Simulation summary

polar orthorhombic (Pca21) Hf0.5Zr0.5O2 with Ca on 3.12% of the cation sites and compensating vacancies on 1.56% of the O sites, (001) film at +2% biaxial strain, one quasi-random Zr16Hf15CaO63 cell, uniform polarization reversal with oxygen crossing the cation planes, through Pbcm / r2SCAN (remark: not checked against measurements) / activation barrier for ferroelectric switching: 171.2 meV per formula unit / energy of the polarization-reversed state with respect to the starting state, for a fixed dopant arrangement: 0.8 meV per formula unit / P<sub>s</sub> along c (ΔP/2): 70.6 μC/cm²
antipolar orthorhombic (Pbca) Hf0.5Zr0.5O2 with Y on 3.12% of the cation sites, Gd on 3.12% of the cation sites and compensating vacancies on 1.56% of the O sites, stress-free, one quasi-random Hf15Zr15YGdO63 cell / PBEsol (remark: not checked against measurements) / E − E_Pca2_1: -10.0 meV per formula unit
adsorbed Cr(CO)<sub>6</sub> on Si(111):H with every surface Si site bearing one H, coverage 0.87 per nm², intact / RPBE-D3//r2SCAN+rVV10 (remark: not checked against measurements) / E<sub>ads</sub> (negative for stable adsorption): -0.31 eV
Ni replacing Al at an asymmetric grain boundary of CsCl-type NiAl (Σ = 75, boundary planes (3 -4 0) and (2 -11 10), misorientation angle 52.2°), lowest arrangement found, 1.63 antisite atoms per nm² / RPBE (remark: not checked against measurements; may depend on the cell's size) / avg. segregation energy per anti-site atom (ref. substitutional site in bulk NiAl, negative = attractive): -0.74 eV
alpha-gallia, interstitial phosphorus atom (P<sub>i</sub>) / r2SCAN / Bader charge of the P atom in charge state +5: 3.77 e / Bader charge of the P atom in charge state +3: 2.51 e / Bader charge of the P atom in charge state +1: 1.34 e
tantalum monophosphide [I4<sub>1</sub>md] / r2SCAN (remark: not checked against measurements) / bulk ballistic G/A along [11-1] (T = 300 K): 0.0307 ×10¹⁵ S/m²
OH/H-terminated Ge(100)-(2×1) (one of each per dimer, all OH on the same side of the dimer row), band of the antisymmetric Hf-Cl stretch of Cl bonded to Hf (one mode per cell) at the reacting site after the step O-H* + HfCl4 → O-HfCl3* + HCl, 1.3 nm² cell / rev-vdW-DF2 (remark: the product may have lower forms) / mean length of the bonds involved in the stretch: 2.415 Å
adsorbed N<sub>2</sub>H<sub>4</sub> on Ir(111) with preadsorbed NH at 7.8 per nm², 1.03 nm² cell / rev-vdW-DF2 (remark: the layer rearranges into a higher form than its reference, and a lower one may exist) / d<sub>min</sub>(N–Ir), adsorbate N to surface Ir: 2.16 Å / d_N–H of the adsorbed species: 1.03 Å / length of the N–N bond in the adsorbed state: 1.46 Å
acid attack by aqueous H<sub>3</sub>O⁺ on the silicon nitride model cluster Si(OH)<sub>3</sub>-NH<sub>2</sub> with hydrolysis of its Si–N bond, 2 further explicit waters, etchant at 1 mol/L, associative path / PBE0-D3(BJ)/SMD//B3LYP-D4 (remark: this method missed its lab check) / ΔG of the reactant complex vs. separated reactants (25 °C): -25.2 kJ/mol / first transition-state free energy referenced to the reactants at infinite separation (silicon–oxygen bond formation, 25 °C): -12.2 kJ/mol / free energy of the adduct intermediate relative to the isolated reactants at 25 °C: -24.6 kJ/mol / G<sub>rel</sub> of the second TS (Si–N bond rupture with 4 H transfers, 25 °C, isolated reactants = 0): 5.0 kJ/mol / G<sub>rel</sub> of the product complex (25 °C, reference: infinitely separated reactants): -85.9 kJ/mol
reaction CH<sub>3</sub>OH* + F* → CH<sub>3</sub>O* + HF* on Mo(110) precovered with 7.1 F per nm², 1.12 nm² cell / harmonic transition-state theory on rev-vdW-DF2 (remark: this method missed its lab check on clean surfaces' barriers; the layer rearranges into a higher form than its reference, and a lower one may exist; an adsorbed state may be short-lived) / base-10 logarithm of the per-site reverse rate constant in s⁻¹ at 300 °C and unit coverages: 10.7
freestanding Hf<sub>0.5</sub>Zr<sub>0.5</sub>O<sub>2</sub> membrane with (100) faces and 3 cation layers, derived from the polar oIII polymorph (Pca2_1), polar axis c, Hf and Zr in alternate planes, bare, faces named by its polarization as cut / r2SCAN+rVV10 (remark: not checked against measurements; the film left that phase as it relaxed, and what it became depends on the search) / average bond length d<sub>avg</sub> of O coordinated to 2 metal atoms at the surface with negative polarization charge: 2.01 Å / mean Bader charge on O atoms coordinated to 2 cations on the negatively poled surface: -1.27 e / average bond length d<sub>avg</sub> of O coordinated to 3 metal atoms at the surface with negative polarization charge: 2.08 Å / mean Bader charge on O atoms coordinated to 3 cations on the negatively poled surface: -1.31 e / average bond length d<sub>avg</sub> of O coordinated to 4 metal atoms at the surface with negative polarization charge: 2.24 Å / mean Bader charge on O atoms coordinated to 4 cations on the negatively poled surface: -1.34 e
gas-phase reaction HfBr4 → HfBr3 + Br / a collision-limit estimate on r2SCAN-D4//PBE0-D3(BJ) (remark: not checked against measurements) / upper-bound log10 k(p→∞) at 200 °C, with k in s⁻¹: -30.6 / upper-bound log10 k(p→∞) at 300 °C, with k in s⁻¹: -22.2 / upper-bound log10 k(p→∞) at 400 °C, with k in s⁻¹: -16.3
polar Pca2_1 Hf<sub>0.5</sub>Zr<sub>0.5</sub>O<sub>2</sub>(001) slab between the (110) faces of two molybdenum electrodes shorted together, 8 cation planes thick, ordered alloy, bcc Mo strained to fit the film, abrupt single-domain model, polarization counted from cubic fluorite, with 1 O added for each outermost cation at its top interface, polarized away from the top interface, at the interface that the polarization points away from / r2SCAN+rVV10 (remark: not checked against measurements) / height of the first electrode layer above the film's outermost cations: 3.10 Å / buckling of the first electrode layer: 0.36 Å / total Bader charge in the interface-side half of the electrode slab: 9.52 e/nm² / Bader atomic charge averaged over the film's outermost O atoms: -1.16 e / maximum O–cation rumpling at the film's termination (positive for O outward): 1.90 Å
amorphous In-Ga-Zn oxide (In:Ga:Zn = 2:1:3), In atom (bonded to 6 O; 2.93 Å from the defect) at interstitial H (charge -1; as H on metal; nearest metals In at 1.8 Å, In at 2.5 Å, In at 2.9 Å, In at 3.2 Å and Zn at 3.3 Å) / r2SCAN (remark: not checked against measurements; a learned potential made the glass; usually not the lowest form at this charge; without the cell's charged background, about 0.2 eV higher per unit of positive charge; with the core hole its sign may differ) / In 1s BE shift (initial state only) vs. mean In BE of the defect-free film: 0.14 eV / In 1s binding energy shift in the initial-state approximation, relative to the same atom without the defect: 0.12 eV
amorphous oxide of In and Ga in the atomic ratio 2:1, In atom (bonded to 5 O; 3.92 Å from the defect) at an O vacancy holding one H (charge +1; as H on metal; the missing O was bonded to 2 In and 1 Ga; nearest metals In at 2.0 Å, In at 2.1 Å, Ga at 2.8 Å, In at 3.1 Å and Ga at 3.2 Å) / r2SCAN (remark: not checked against measurements; a learned potential made the glass; includes a lasting rearrangement of the glass; without the cell's charged background, about 0.2 eV higher per unit of positive charge; with the core hole its sign may differ) / In 1s BE shift (initial state only) vs. mean In BE of the defect-free film: -0.18 eV / In 1s binding energy shift in the initial-state approximation, relative to the same atom without the defect: -0.11 eV
isolated Zr adatom on an unsupported 1T-ZrSe<sub>2</sub> monolayer / dielectric-dependent range-separated hybrid r2SCAN (remark: such values missed their lab check) / transition level ε(2+/+) measured from the VBM: 0.73 eV / transition level ε(2+/+) measured down from the CBM: 1.09 eV / charge-state transition energy E(+2/+1) on the absolute vacuum scale: -5.77 eV / transition level ε(+/0) measured from the VBM: 1.02 eV / transition level ε(+/0) measured down from the CBM: 0.80 eV / charge-state transition energy E(+1/0) on the absolute vacuum scale: -5.48 eV
low-density amorphous structure of InGaZnO<sub>4</sub> at 5.53 grams per cubic centimetre, O atom (bonded to 2 In and 2 Zn at 2.05 to 2.14 Å), defect-free, quenched sample 6 / r2SCAN (remark: such values missed their lab check; a learned potential made the glass) / C_Q (e²qQ/h) of ¹⁷O: -3.16 MHz / quadrupole asymmetry parameter η: 0.78
vacancy-compensated, anion-doped Pca2₁ HfO<sub>2</sub> with N on 6.25% of anion sites and 3.12% of O sites empty, stress-free, Hf32O58N4 cell / LDA (remark: not checked against measurements) / a lattice parameter: 5.142 Å / b-axis lattice parameter: 5.002 Å / lattice parameter c: 5.016 Å
180° DW on (010) in o-HfO<sub>2</sub> (Pca21), with the tetragonal pattern reversed and the polar layers in register, which is locally Pbca, strained across the polar axis by 0% along a and +3% along b / PBEsol (remark: not checked against measurements) / E<sub>DW</sub>: -6 mJ/m² / E<sub>b</sub> for whole-wall migration by one step, oxygen staying within its cation tetrahedron: 552.2 mJ/m² / ΔP across the domain wall with O confined to its cation tetrahedron: 100.6 μC/cm²
aqueous-phase reaction of H2O with the hydrogen-terminated Si10 cage that cleaves the Si(OH)<sub>2</sub>-Si bond at an edge site representing the (100) surface, 3 further explicit waters, in pure water, direct path with no adduct / r2SCAN-D4/SMD//B3LYP-D4 (remark: this method missed its lab check) / Gibbs free energy barrier at 25 °C (largest rise from the reactants or any preceding minimum): 58.5 kJ/mol / log10 of the pseudo-first-order Eyring rate constant per bond in s⁻¹ at 25 °C in pure water: 2.5
gas-phase reaction WCl5(PMe3) → WCl5 + PMe3 / ωB97M-V//PBE0-D3(BJ) (remark: this method missed its lab check; spin-orbit coupling is treated only roughly) / bond strength as the dissociation enthalpy at T = 298 K: 144.5 kJ/mol / reaction free energy at 298 K and 1 bar: 95 kJ/mol / reaction free energy at 500 K and 1 bar: 61 kJ/mol / reaction free energy at 700 K and 1 bar: 28 kJ/mol
substitutional Si at the Ir site 4.4 Å below the Al/Ir-terminated IrAl(110) surface / rev-vdW-DF2 / height of Si relative to the top atomic plane of the clean surface: -4.19 Å / off-site relaxation distance of silicon: 0.24 Å / distance from the silicon atom to its nearest aluminum neighbor: 2.61 Å / distance from the silicon atom to its nearest iridium neighbor: 2.72 Å / net Bader charge of Si: -0.41 e / maximum atomic displacement d<sub>max</sub> in the host: 0.16 Å
wurtzite-type AlN with magnesium substituted on 16.7% and silicon on 16.7% of the cation sites, (0001) film at -2% biaxial strain, one quasi-random Al32Mg8Si8N48 cell, single domain / r2SCAN+rVV10 (remark: this method missed its lab check) / d<sub>33</sub>,f along the film normal: 2.71 pm/V
hydroxyl-covered wurtzite-type ZnO(0001) bearing 5.6 bridge-bonded OH groups per square nanometer, S atom (in C2H5S; bonded to C, and to 2 Zn of the surface) of the adsorbed product of the step OH* + EtSH → SEt* + H2O, coverage 0.92 per nm² / PBEsol ΔSCF on r2SCAN+rVV10 geometries (remark: not checked against measurements; the slab has an unscreened polarization field; the product may have lower forms) / S 2p3/2 binding energy shift vs. S bound to H and C in gaseous EtSH: -3.72 eV